transition-state theory on rev-vdW-DF2//r2SCAN+rVV10 predicts that the reaction N-H* + HfCl4 → N-HfCl3* + HCl on amorphous Si3N4 with 4.3 F and 4.3 NH per nm² (1.16 nm² cell, gas at 10 Pa) (remark: this method missed its lab check on sticking probabilities; its edge-sharing tetrahedra may be unusually reactive; one patch of a glass that a learned potential made; the slab has a lower form; with estimated vibrations) has an activation energy of the reaction from the adsorbed state, from the local Arrhenius slope at 250 °C of 0.98 eV, a log10 of the rate constant from the adsorbed state in s⁻¹ at 250 °C of 3.6, a log kb (base 10, backward reaction, s⁻¹) at 250 °C of 10.4 and a log10 of the reaction probability at 250 °C of -6.6.
harmonic transition-state theory on RPBE//rev-vdW-DF2 gives the reaction NH3* + Br* → NH2* + HBr* on Mo/N-terminated β-Mo2N(001) (remark: the program warned about an electronic state) a log10 of the forward rate coefficient in s⁻¹ per surface site at 200 °C, for unit coverages of the reactants of -8.0, a log10 of the forward rate coefficient in s⁻¹ per surface site at 300 °C, for unit coverages of the reactants of -4.6 and a log10 of the forward rate coefficient in s⁻¹ per surface site at 400 °C, for unit coverages of the reactants of -2.2.
r2SCAN+rVV10 gives free-standing puckered SnS ML with Zn at one Sn site (remark: a lower bound, as the guest's own compounds aren't counted; not checked against measurements) an E_form (neutral, Sn-rich, hcp Zn reservoir) of -0.19 eV and an E_form (neutral, S-rich, hcp Zn reservoir) of -0.95 eV.
transition-state theory on HSE06-D3(BJ)//r2SCAN+rVV10 gives the reaction Si-H* + Si2Cl6 → Si-Si(SiCl3)Cl2* + HCl (ligand exchange on a hydrogen-ended surface; SiCl3 = trichlorosilyl) on 4H-SiC(0001), with one H on each top Si atom (in-plane supercell area of 0.98 nm²) (remark: not checked against measurements; on the hexagonally stacked one of this polytype's two terraces) a base-10 logarithm of the forward reaction rate constant (s⁻¹) from the adsorbed complex at 300 °C of -16.6 and a base-10 logarithm of the forward reaction rate constant (s⁻¹) from the adsorbed complex at 400 °C of -12.2.
TASK on r2SCAN geometries gives GaN (space group P63mc) doped with 2.7×10²¹ cm⁻³ Mg (6.25% of the Ga sublattice) (neutral dopants arranged periodically, fixed undoped r2SCAN cell, without spin-orbit interaction) (remark: the same calculation in HSE06 missed its lab check) a computed ΔEg (undoped host, same hole density, jellium background) of 0.077 eV, an optical band gap widening (undoped host, same hole concentration, jellium background) of 0.566 eV, an optical effective mass m*_opt of the dopant-free host with as many holes and a uniform neutralizing background of 1.40 mₑ and a bare plasma frequency ωp of the pristine host at equal hole density in a uniform neutralising background of 1.64 eV.
ωB97M-V/SMD//B3LYP-D4 with 12 explicit outer waters plus a DLPNO-CCSD(T) correction found without them predicts that the reaction [Ge(OH)₄] + C₂H₄O₂ ⇌ [Ge(C₂H₃O₂)(OH)₃(H₂O)] in aqueous solution (ligand, in any protonation state: acetate) (remark: not checked against measurements, and ωB97M-V/SMD's mean absolute error on binding constants is 1.8 log units) has a logarithmic equilibrium constant log K at 25 °C of -2.7.
ωB97M-V//ωB97X-D3(BJ) gives gaseous HfCl2(OiPr) (name: dichloro(isopropoxo)hafnium) (remark: not checked against measurements) an ionisation energy (vertical) of 7.26 eV, a first adiabatic ionization energy of 6.96 eV, a vertical electron affinity of 0.88 eV, an electron affinity (adiabatic) of 0.94 eV and a vertical electron detachment energy of the anion of 1.04 eV.
B2GP-PLYP-D3(BJ)//ωB97X-D3(BJ) predicts that the gas-phase dissociative ionization e⁻ + Ir(acac)(CO)2 → Ir(CO)2⁺ + acac + 2 e⁻ (acac: acetylacetonato) (remark: not checked against measurements; a ground state's spin is unsure) has a 0 K thermochemical threshold energy of 13.30 eV.